DFT results

rev-vdW-DF2 run on single tungsten adatom on suspended monolayer TaS2 (1H polytype) without defects, at its most stable site finished: W magnetic moment (Hirshfeld) = 0.00 μ_B, net magnetic moment (spin) = 0 μ_B
r2SCAN+rVV10 run on one W atom on free-standing graphene with a six-atom hole (one ring) whose 6 rim atoms are replaced by N, where it lands (remark: the spin state depends on the k-mesh) finished: W magnetic moment (Hirshfeld) = 3.34 μ_B, net magnetic moment (spin) = 2.2 μ_B
r2SCAN+rVV10 run on W adatom on freestanding pristine 1H-WSe2 monolayer, biaxially stretched by 4%, at the first-order saddle point of the penetration path (remark: the spin state depends on the k-mesh; the top is a crossing of two electronic states) finished: W magnetic moment (Hirshfeld) = 3.18 μ_B, net magnetic moment (spin) = 4 μ_B